crystal	case	functional	remark	result
mono-Cl-terminated Si(100)-(2×1) (one Cl bonded to each dimer atom)	etch step (*Ge)SiCl3 + HCl(g) → *GeH + SiCl4(g) (HCl breaking the last Si-Ge back bond; once the site has reacted with 2 Cl2; Ge in place of two of the site's Si neighbours), 1.18 nm² surface cell	RPBE//r2SCAN+rVV10	r2SCAN+rVV10 missed its lab check on barriers; a higher saddle may lie on the way; a lower path may exist; includes the strain of a crowded layer; other bonds change too	ΔE‡ from an intermediate 3.82 eV; transition-state energy vs. reactants at infinite separation 0.19 eV; reverse barrier from the adsorbed products 3.96 eV
hydrogen-terminated 4H-SiC(0001) with one Si-H bond per top-layer Si atom	etch step (*C)3SiH + HF(g) → (*C)3SiF + H2(g) (HF replacing H), 0.98 nm² surface cell	RPBE//r2SCAN+rVV10	r2SCAN+rVV10 missed its lab check on barriers; on the hexagonally stacked one of this polytype's two terraces	forward barrier from the adsorbed state 1.74 eV; relative TS energy (separated reactants = 0) 1.75 eV; reverse barrier from the adsorbed products 2.88 eV
bare (0001) face of ruthenium	reaction tBuCOOH → C5H9O2* + H* (by C-H scission; tBuCOOH = pivalic acid), 1.01 nm² supercell	r2SCAN+rVV10	this method missed its lab check on barriers	activation energy Ea referenced to the adsorbed state 0.87 eV; ETS − E(separated reactants) -0.41 eV
bare Ir(111)	reaction F* + BF2* → BF3 (ligand's removal by a reducing agent's fragment; following BF3 → BF2* + F*; the grafted B is bonded to one Ir of the surface), 1.02 nm² cell	r2SCAN+rVV10	not checked against measurements; no saddle was found	Ea (relative to the path's starting point) 0.00 eV; energetic span of the reaction path, desorption included (largest rise from any state to a later one) 0.33 eV
low-cristobalite SiO₂(101) carrying 4.9 single silanol (≡Si–OH) sites per nm²	etch step (*O)2GeF2 + H2O(g) → (*O)GeF2(OH) + *OH (H2O breaking the Ge-O back bond; once the site has reacted with 1 HF; Ge in place of the reacting Si atom), 1.63 nm² surface cell	rev-vdW-DF2//r2SCAN+rVV10	r2SCAN+rVV10 missed its lab check on barriers	forward barrier from the adsorbed state 0.60 eV; relative TS energy (separated reactants = 0) 0.11 eV; Ea,rev 0.16 eV; largest energy rise from any state to a later one on the reaction profile (overall barrier) 0.60 eV
bare TiN(100)	reaction [C5H9O2]* + MoCl5 → Cl* + [C5H9O2]MoCl4* at a full inhibitor layer of pivalic acid (bound by tBuCOOH → C5H9O2* + ½ H2; 3.9 per nm²), 1.78 nm² cell	optB88-vdW//r2SCAN+rVV10	not checked against measurements; from a constrained structure, not a true saddle; the adsorbed precursor is ionized, so this holds only at about one per cell; the reference layer relaxed to a lower form	activation energy Ea referenced to the adsorbed state 3.89 eV
bare Co(0001)	reaction AlMe2(OiPr) → C5H12AlO* + H* (by C-H scission; AlMe2(OiPr) = isopropoxodimethylaluminium), 0.84 nm² cell	RPBE//r2SCAN+rVV10	r2SCAN+rVV10 missed its lab check on barriers	activation energy Ea referenced to the adsorbed state 0.53 eV; ETS − E(separated reactants) 0.50 eV
hydroxylated bixbyite In2O3(111), with 3.4 bridging OH per nm²	reaction O-H* + Hf(NMe2)4 → O-Hf(NMe2)3* + HNMe2 (first ligand exchange), 1.78 nm² cell	rev-vdW-DF2//r2SCAN+rVV10	r2SCAN+rVV10 missed its lab check on barriers; a barrierless path may exist; a lower path may exist	Ea (relative to the adsorbed state) 0.16 eV; saddle-point energy relative to the separated reactants -1.58 eV; reverse barrier from the adsorbed products 0.18 eV; energetic span of the reaction path, desorption included (largest rise from any state to a later one) 0.33 eV
disordered RuO₂ on Ru(0001) with an OH density of 3.8 nm⁻² (ruthenium native-oxide model)	reaction O-H* + Hf(NMe2)4 → O-Hf(NMe2)3* + HNMe2 (Hf(NMe2)4 = tetrakis(dimethylamido)hafnium), 1.57 nm² supercell	RPBE//r2SCAN+rVV10	r2SCAN+rVV10 missed its lab check on barriers; a structure isn't fully relaxed; includes a change of the surface's moments; includes a rearrangement of the surface; its electronic state is in doubt; one patch of a glass that a learned potential made	activation energy Ea referenced to the adsorbed state -0.17 eV
hydroxylated rutile SnO2(110), with 4.7 terminal OH and 4.7 bridging OH per nm²	reaction O-H* + SnI4 → O-SnI3* + HI (first ligand exchange), 1.29 nm² cell	RPBE//r2SCAN+rVV10	r2SCAN+rVV10 missed its lab check on barriers; a higher saddle may lie on the way; no saddle was found; other bonds change too; sensitive to the slab's thickness	Ea (relative to the adsorbed state) 1.46 eV
β-Si3N4(0001) with 6.0 OH and 6.0 NH per nm², carrying the product of O-H* + MoF6 → O-MoF5* + HF	reaction MoF5* + H2 → MoHF4* + HF, 1.50 nm² supercell	HSE06-D3(BJ)//r2SCAN+rVV10	not checked against measurements; the slab has a lower form	activation energy Ea referenced to the adsorbed state 1.46 eV; ETS − E(separated reactants) 1.40 eV; energy of the adsorbed products relative to the separated reactants 0.42 eV; overall energy change of reaction from isolated reactants to isolated products 0.90 eV; energy cost of desorbing the volatile by-product 0.48 eV
Si₀.₅Ge₀.₅(100)-(2×1) with one Cl per dimer atom	etch step Cl2(g) → Cl (held as an anion, near the surface but with no covalent bond to it) + Cl (on the site's own Si and its neighbour Ge), with the surface's Si-Ge parted (the first reaction of Cl2 near the Si-Ge back bond of (*Ge)(*GeCl)(*Si)SiCl), 1.22 nm² surface cell	RPBE//r2SCAN+rVV10	r2SCAN+rVV10 missed its lab check on barriers; another bond may react more easily; one random arrangement of the alloy	activation energy Ea, referenced to the adsorbed state 1.00 eV; transition-state energy vs. reactants at infinite separation 1.12 eV; reverse reaction barrier 0.42 eV; effective activation energy Ea,eff (largest uphill climb from any state to a later one) 1.12 eV